Simulation summary

tetragonal TiSiSb (P4/nmm, #129), (100) surface plane, film thickness 7.2 Å
functional: vdW-DF-cx
remark: doubtful: it includes the strain energy of another functional's geometry
surface energy: 1.7 J/m²